Computed values

At the PBEsol level, Al4AsGaSb4 (Imm2, no. 44) shows a mean electron mass of 0.08 m_e.
At the PBEsol level, Cd8S3Se4Te (Cm, no. 8) shows a mean electron mass of 0.07 m_e.
At the SCAN level, IrRbTe2 (R-3m, no. 166) shows a mean electron mass of 0.24 m_e.
According to PBEsol, Ca2MgSTe2 (Immm, no. 71) (remark: doubtful) has a mean electron mass of 0.42 m_e.
According to HISS, S4SnTe (Pmn21, no. 31) (remark: doubtful) has a mean electron mass of 0.36 m_e.
At the HSE06+D3(BJ) level, Ga2SSe (Pm, no. 6) (remark: doubtful) shows a mean electron mass of 0.41 m_e.
At the PBEsol level, MgZn2Ga2O6 (Cm) shows a mean electron mass of 0.22 m_e.
At the vdW-DF-C09 level, MoSSe2TeW (Cm, no. 8) shows a mean electron mass of 0.60 m_e.
At the r²SCAN+rVV10 level, MgNiO3 (R-3, no. 148) shows a mean electron mass of 4.13 m_e.
At the rVV10 level, Ca2Cl2O (P-3m1, no. 164) shows a mean electron mass of 0.85 m_e.
At the optB88-vdW level, CsMnInCl6 (P312) shows a mean electron mass of 1.30 m_e.
At the PBEsol level, LaBiO4 (C2/c) shows a mean electron mass of 0.37 m_e.
At the LDA level, Al3AsSb2 (P63mc, no. 186) shows a mean electron mass of 0.11 m_e.
At the LDA level, CaO3Zr (Cmcm, no. 63) shows a mean electron mass of 0.77 m_e.
According to BLYP, BMg3N3 (P4/mmm, no. 123) has a mean electron mass of 0.30 m_e.
At the PBEsol level, FrI3Zn (Cmc21, no. 36) shows a mean electron mass of 0.28 m_e.